RuV5 in Cmmm, no. 65 / DFT-PBEsol / formation energy -0.23 eV/atom
CdAgCuAuSc4 in R3m, no. 160, periodic 1/1 multilayer / DFT-PBEsol / formation energy -0.43 eV/atom
YAsTe in Pnma, no. 62 / DFT-PBEsol / volume 24.1 Å³/atom
InNb2Ta in P2/m, no. 10, periodic 1/1 multilayer / r²SCAN-L / density of states within about 0.4 eV of the Fermi level 0.713 states/eV per atom
SnPtSrSiGe in P4mm, no. 99, periodic 1/1 multilayer / PET-OMAD-S (machine-learned potential) / bulk modulus 81 GPa
Mo2CrTiC2N2 in P-3m1, no. 164, periodic 2/2 multilayer / DFT-PBEsol / density 7.524 g/cm³ / mean distance to the nearest neighbour 2.101 Å / lattice constant a 2.819 Å / lattice constant c 22.05 Å / mean distance from Cr to its 6 nearest neighbours 2.045 Å / mean distance from Ti to its 6 nearest neighbours 2.153 Å
dinickel boride in I4/mcm, no. 140 / RPA@r²SCAN / formation energy -0.22 eV/atom; vs experiment: formation enthalpy = -63.8 kJ/mol, or -0.22 eV/atom (tetragonal, 298 K)
ordered Hf2OsAl1.5In1.5 in P-6m2, no. 187, periodic 1/1 multilayer / MS0 / volume 18.1 Å³/atom
Ag5Sn in Cmmm / SevenNet-l3i5 (machine-learned potential) / formation energy -0.01 eV/atom
ordered Ru2Si0.5Ge0.5 in Pmc21, no. 26, periodic 1/1 multilayer / MACE-MPA-0 (machine-learned potential) / volume 13.6 Å³/atom
cubic potassium cadmium fluoride in Pm-3m, no. 221 / SevenNet-0 (machine-learned potential) / formation energy -2.42 eV/atom
AuAgKFrTe2 in P-3m1, no. 164, periodic 2/2 multilayer / MS-B86bl / formation energy -0.67 eV/atom
Al3Cu2Sc in P6/mmm, no. 191 / DFT-r2SCAN / density of states within about 0.4 eV of the Fermi level 0.276 states/eV per atom
ordered NaSr0.5Ca0.5Sb in P-4m2, no. 115, periodic 1/1 multilayer / r²SCAN+D3(BJ) / volume 34.5 Å³/atom
Y6AlMgC2 in P4/mmm, no. 123, periodic 1/1 multilayer / DFT-r2SCAN / volume 24.1 Å³/atom
ScCd2N in R-3m, no. 166 / PET-MAD-S 1.6 (machine-learned potential) / formation energy 0.28 eV/atom
PbSnTh2S6 in Pm, no. 6, periodic 1/1 multilayer / TASK / calculated band gap 1.84 eV
In2Ag3Cu3 in R-3m, no. 166, periodic 1/1 multilayer / SG4 / density of states within about 0.4 eV of the Fermi level 0.302 states/eV per atom
TiZrTa2Ge2 in I4mm / DFT-r2SCAN / density of states within about 0.4 eV of the Fermi level 0.511 states/eV per atom
Zn2Rh2Ir2TiTa in P-4m2, no. 115, periodic 2/2 multilayer / DFT-r2SCAN / formation energy -0.74 eV/atom
Te2Se, sheet, two layers, parallel, Te over Se / mTASK (remark: doubtful) / electron affinity 4.97 eV
Cs2AgCuTe2 in P-6m2 / DFT-r2SCAN / volume 36.0 Å³/atom
Ni6PtPdCo4 in P3m1, no. 156, periodic 1/1 multilayer / PET-OMat-S (machine-learned potential) / volume 11.8 Å³/atom
LiMgPdSn-type GaCoFeMn, periodic 1/1 multilayer / LAK / density of states within about 0.4 eV of the Fermi level 0.930 states/eV per atom / spin polarisation near the Fermi level -64.19 % / largest spin moment on one atom 3.504 μB